* Pb2CdZnP3As (space group No. 1): r2SCAN formation energy -0.05 eV per atom